Q: What does SOGGA give for SnAgGe [F-43m] (on the lattice of SnPtGe)?
A: The density of states N(E) averaged over approximately EF ± 0.2 eV is 0.515 states/eV per atom.

Q: What does rVV10 give for Zr2SSeTe2 [#156] ((0001) in-plane biaxial strain of -2%)?
A: The density of states N(E) averaged over approximately EF ± 0.2 eV is 0.271 states/eV per atom, the strain energy is 7.028 meV/atom and the mean in-plane stress σ∥ (positive = tensile) is -1.958 GPa.

Q: What does GFN1-xTB (tight binding) give for Si5C [#119] (under an applied pressure of 10 GPa)?
A: The density of states N(E) averaged over approximately EF ± 0.2 eV is 0.077 states/eV per atom.

Task: estimate the r²SCAN-L result for B2 CoGa ((111) in-plane biaxial strain of +3%).
Answer: density of states N(E) averaged over approximately EF ± 0.2 eV 0.737 states/eV per atom, average electron speed at the Fermi level 2.446 10⁵ m/s, strain energy 22.06 meV/atom and mean in-plane stress σ∥ (positive = tensile) 10.64 GPa

Q: What does LDA (VWN) give for CoRuAu2 [#119] (cell parameters taken from RuRhAu2)?
A: The density of states N(E) averaged over approximately EF ± 0.2 eV is 1.122 states/eV per atom, the average electron speed at the Fermi level is 2.460 10⁵ m/s, the spin polarization P close to the Fermi level is -31.05 % and the maximum local spin moment is 1.845 Bohr magnetons.

Task: estimate the LDA result for Y2IrSi [#38].
Answer: density of states N(E) averaged over approximately EF ± 0.2 eV 0.654 states/eV per atom and average electron speed at the Fermi level 3.160 10⁵ m/s

Q: What does LDA give for Heusler MnFe2Si ((110) in-plane biaxial strain of -0.8%)?
A: The density of states N(E) averaged over approximately EF ± 0.2 eV is 1.003 states/eV per atom, the average electron speed at the Fermi level is 1.357 10⁵ m/s, the spin polarization P close to the Fermi level is 96.00 % and the maximum local spin moment is 2.265 Bohr magnetons.

Task: estimate the HSE06 result for La2Rh [#166] ((0001) in-plane biaxial strain of -1.6%).
Answer: density of states N(E) averaged over approximately EF ± 0.2 eV 0.869 states/eV per atom, average electron speed at the Fermi level 3.845 10⁵ m/s, strain energy 3.145 meV/atom and mean in-plane stress σ∥ (positive = tensile) -1.025 GPa

Task: estimate the HSE06 result for Au5Cu [#189].
Answer: density of states N(E) averaged over approximately EF ± 0.2 eV 0.250 states/eV per atom

Task: estimate the vdW-DF2 result for WTi5N3 [#156] (cell parameters taken from WMo5N3).
Answer: density of states N(E) averaged over approximately EF ± 0.2 eV 1.040 states/eV per atom

Task: estimate the PBEsol result for Rh2AgCu3 [#123].
Answer: density of states N(E) averaged over approximately EF ± 0.2 eV 1.172 states/eV per atom, spin polarization P close to the Fermi level -13.88 %, Voigt–Reuss–Hill shear modulus 55.10 GPa, Young's modulus E in the Hill approximation 150.4 GPa, c11 260.8 GPa and c12 132.8 GPa

Q: What does rSCAN give for Ta2WSi6 [C222]?
A: The density of states N(E) averaged over approximately EF ± 0.2 eV is 0.255 states/eV per atom.

Q: What does HSE06+D3(BJ) give for tantalum disulphide (TaS2) [#166] ((0001) in-plane biaxial strain of -0.8%)?
A: The density of states N(E) averaged over approximately EF ± 0.2 eV is 0.373 states/eV per atom, the average electron speed at the Fermi level is 6.880 10⁵ m/s, the strain energy is 1.814 meV/atom and the mean in-plane stress σ∥ (positive = tensile) is -1.977 GPa.

Q: What does r2SCAN give for ZrCu2Ge [P63/mmc]?
A: The density of states N(E) averaged over approximately EF ± 0.2 eV is 0.131 states/eV per atom.

Task: estimate the WC result for Ti6Ge2Si [#189].
Answer: density of states N(E) averaged over approximately EF ± 0.2 eV 0.553 states/eV per atom

Q: What does BLYP give for MgNb2Si2 [#127] (cell parameters taken from MgMo2Si2)?
A: The density of states N(E) averaged over approximately EF ± 0.2 eV is 0.700 states/eV per atom.